Calculated properties

1. WMoCuAl5 (space group P4/mmm), Mn substituting for W, 1 in 4: optB86b-vdW density of states N(E) averaged over approximately E_F ± 0.4 eV 0.225 states/eV per atom, spin polarization near the Fermi level 4.73 %, net spin magnetization integrated over the cell 1.247 μB, largest single-site spin moment (m_max) 1.685 μB